{"compound": "orthorhombic SrSnO3", "space_group": "Pnma", "method": "hybrid DFT (HSE06)", "calculated band gap [eV]": 3.54, "experiment": "optical gap = 4.06 eV (perovskite)"}
{"compound": "PbPo(BO3)2", "space_group": "R-3, #148", "method": "hybrid DFT (HSE06)", "calculated band gap [eV]": 3.79}